First-principles data

- LaTa3O9 [Pnma]: r²SCAN magnetic moment per atom 0.00 μB/atom
- BeSbAs [P41212]: r²SCAN bulk elastic modulus 60 GPa
- Ba2YMgSb3 [P63/mmc]: HSE06 calculated E_gap 0.48 eV
- BePt4S5 [I-4m2]: r2SCAN, from the elastic constants vL (polycrystal) 4.55 km s⁻¹, transverse elastic wave velocity vt of the polycrystalline material 2.09 km s⁻¹, ΘD (elastic) 262 K